Simulation summary

MGGAC predicts that the intermetallic PtAgBi6(11-20) surface in No. 148 (film 10.5 angstroms in thickness) has a vacuum work function of 4.25 eV.

DFT (r2SCAN) predicts that the Ge_Sb defect (site 2 of 4) in In3Ga2PSb4 in No. 160 (1 of 16 replaced) has a substitutional energy of 0.61 eV.

DFT (r2SCAN) gives Y4AuGaO (yttrium gold gallium oxide) in No. 11 a D(E) averaged from about 0.4 eV below to about 0.4 eV above E_F of 0.344 states/eV per atom.

HISS predicts that the intermetallic Ni4Zn(10-11) surface in No. 166 (film 4.3 angstroms in thickness) (remark: doubtful: it includes the strain energy of another functional's geometry) has a surface energy per unit area of 1.27 J/m².

rev-vdW-DF2 predicts that the (001) surface of Co2Ge in P4/nmm (5.8 Å film) has a net spin moment of 0.69 μB/atom.

hybrid DFT (HSE06) predicts that a (100) surface slab of intermetallic Rh6CoPt2 (thickness: approx. 11 Å, indexing: ordered cell, substitution: Ir for outermost Rh) has a calculated energy gap of 0.00 eV.

r2SCAN0 gives the Zn_Cd defect (site 4 of 4) in Cd4Hg2Se5Te in No. 156 (1 of 16 replaced) a calculated largest gap near E_F of 1.239 eV and a calculated energy gap between occupied and unoccupied states of 1.239 eV.

PBEsol+DMFT predicts that the V_Mn[0] defect (next to 3 Ge, 2 Mn and 3 Si) in Mn10Ge3Si3 in No. 189 (32 atoms/cell) has a highest long-lived on-site d-electron moment in the paramagnetic (PM) phase of 3.011 μB and a maximum short-time (τ = 0) d-shell moment of 3.293 μB.

DFT (PBEsol) predicts that intermetallic Pd5PtCu4 in No. 10 has a D(E) averaged from about 0.4 eV below to about 0.4 eV above E_F of 0.886 states/eV per atom and an alloy formation enthalpy from the R-3m parent compounds Pt3Cu2 and Pd3Cu2 of -2.232 meV/atom.

DFT (r2SCAN) gives the Hf_Zr defect in CrTi2ZrN4 (chromium titanium zirconium nitride) in No. 123 (1 of 4 replaced) a D(E) averaged from about 0.4 eV below to about 0.4 eV above E_F of 0.410 states/eV per atom, a spin polarization P close to the Fermi level of 3.19 %, a total spin moment per cell of 10.43 μB and a largest local spin magnetic moment μ_spin of 2.698 μB.

DFT (PBEsol) predicts that intermetallic Ni9Hf4Ti5 in No. 157 has a volume of 14.2 Å3/atom.

SOGGA predicts that AuAg6In2 in C2/m has a D(E) averaged from about 0.4 eV below to about 0.4 eV above E_F of 0.274 states/eV per atom.